DFT results

Task: estimate the DFT (r2SCAN) result for the (10-10) surface of Ti2Si (space group P63/mmc) (11.4 Å film).
Answer: WF 4.1 eV